[r²SCAN] Mg31P32PbRu32 (Cm, #8): magnetic moment per atom = 0.00 μB/atom
[r2SCAN+rVV10] Ca2GaIr2 (C2/c, #15): E_f = -0.60 eV atom⁻¹
[r²SCAN] As2GeHf3Ru3 (P-62m, #189): theoretical density = 12.16 g/cm^3, E_compound − E_competing phases = -11 meV/atom, cohesive energy = 6.15 eV atom⁻¹, density of states at the Fermi energy = 0.45 per eV per atom
[r2SCAN+U] F6MgW (R-3, #148): computed min. direct gap = 2.42 eV
[HSE06] Lu8CuGe3O20 (P1): computed min. direct gap = 1.85 eV
[a search for hops corrected in HSE06 (with a learned potential, which alone relaxed some or all structures)] BaCo2Nb2O8 (I41/acd, #142) (remark: here with no correction for the supercell's size): copper interstitial migration energy along the most favorable pathway (HSE06) = 0.956 eV
[r2SCAN+rVV10] SbTe6Tl9 (I4, #79): E_f = -0.34 eV atom⁻¹
[r²SCAN] Cu3O6Sc (Cmmm, #65): largest atom-resolved magnetic moment = 0.92 μ_B, volume magnetization μ_0M = 0.00 T, energy advantage of parallel spin alignment over the best alternative arrangement = -66 meV per magnetic atom
[r²SCAN] Be3Cd4MoP16Sn8 (I-4, #82): mean atomic volume = 23.0 Å³/atom
[r2SCAN+U] Co2(PO4)F (Cc): mean atomic volume = 11.1 Å³/atom
[r²SCAN] NaCl-type lanthanum monoxide: bulk modulus = 135 GPa
[r2SCAN+rVV10] BeP2Si (I-42d, #122), (110)-oriented surface: ionization potential (semilocal DFT) = 5.77 eV, electron affinity at the semilocal level = 4.36 eV
[an optimally tuned hybrid (PBE-based, with a spin-orbit correction)] O6ScY3 (Ia-3, #206): min. direct gap minus E_g (optimally tuned hybrid DFT) = 0.00 eV
[HSE06] Ca2O4Ti (P4122, #91): computed min. direct gap = 4.95 eV, theoretical density = 3.38 g/cm^3, E_compound − E_competing phases = 69 meV/atom
[r²SCAN] AuTa2 (P42/mnm, #136): mean atomic volume = 17.5 Å³/atom
[r²SCAN] HfO6Si2 (C2/c, #15), nickel interstitial: Ni binding energy (one added atom) = -3.55 eV, volume change on inserting one Ni atom = 6.4 Å^3, Δμ_tot of the cell upon incorporation of a single Ni atom = 0.00 μ_B
[a search for surface states (r2SCAN)] Ag3Ge5P6 (I-43m, #217) (remark: may differ on a face or cut of like energy): computed in-gap extent of unoccupied surface states below the bulk CBM = 0.67 eV, computed in-gap extent of occupied surface states above the bulk VBM = 0.00 eV, computed combined extension of occupied and unoccupied surface states into the gap = 0.66 eV
[revTPSS] Al7CuSr2 (P-4m2, #115): theoretical density = 3.39 g/cm^3, density of states at the Fermi energy = 0.26 per eV per atom
[r2SCAN, against HSE06's band edges] calcium gallium sulfide (P21/c, #14), beryllium substitutional on gallium: position of the defect's donor level below E_CBM = 2.87 eV, defect acceptor level above the valence band edge = 0.68 eV, trap depth of the deepest defect level, relative to the nearest band edge = 0.68 eV, peak emission energy E_em of the defect = 1.81 eV, classical carrier capture barrier ΔE_b = 0.78 eV
[r²SCAN] Li5PtZn2 (Pbam, #55): mean atomic volume = 14.8 Å³/atom
[r²SCAN] Al7Fe5Y (Imm2, #44): mean energy for a set of vacant lattice sites = 1.94 eV
[r²SCAN] Hg3Rh2Sc3 (P-62m, #189): E_f = -0.67 eV atom⁻¹
[r²SCAN] BeO4Zn3 (I-42m, #121): mean atomic volume = 10.3 Å³/atom
[r²SCAN] InNb3O9 (P21, #4), (001)-oriented surface: surface energy per unit area = 1.00 J m-2